Computed values

Formula & Symmetry & System & Functional & Result \\
\hline
RbTiTaO5 & Pnma & - & HSE06 & formation energy from the elements -2.88 eV/atom \\
SnInAgSe₂S₂ & Imma & neutral Ag vacancy (V_Ag) & r²SCAN+rVV10 & change in net spin moment caused by a single vacancy 0.00 μ_B \\
ordered Ga₁.₁₂₅Al₀.₈₇₅O₃ & Pm & - & r2SCAN & V/N 9.9 Å^3/atom \\
WTi₇Ga₈O₂₈ & P1 & - & HSE06 & V/N 12.7 Å^3/atom \\